crystal & space group & case & method & remark & result \\
\hline
orthorhombic lanthanum dititanate & Cmc21, No. 36 & ε_biax = -1% in the (010) plane & PBEsol & without LO-TO splitting & maximum zone-center phonon frequency (no LO-TO splitting) 803 cm^-1 \\
CuAlAs2P2 & C2 & -1.5% biaxial strain in the (001) plane, other dimensions held & PBEsol & - & computed VBM–CBM gap 0.93 eV \\
PbBa2GeF12 & C2/m, No. 12 & uniaxial strain ε = -3% along [010] & PW91 & - & computed direct band gap 2.572 eV \\
Ga4Mn2O9 & Pbam, No. 55 & - & r2SCAN & - & magnetic moment per atom 0.53 μB per atom \\
Ta3SnCGe3 & Cm, No. 8 & - & r2SCAN & - & average DOS within approximately ±0.2 eV of the Fermi level 0.339 states/eV per atom \\
MoCo2 & Fd-3m & -1.2% biaxial strain in the (001) plane & rev-vdW-DF2 & - & average DOS within approximately ±0.2 eV of the Fermi level 1.724 states/eV per atom; spin polarisation in the vicinity of the Fermi level -13.01 %; maximum atom-resolved spin moment 0.425 μ_B \\
CsGaOS & Pmm2 & - & PBE & - & E_f -1.11 eV atom⁻¹ \\
strontium zirconium oxide (SrZrO3) & Cmcm, No. 63 & - & PBEsol & doubtful & hole effective mass mh* harmonically averaged over directions 1.806 mₑ \\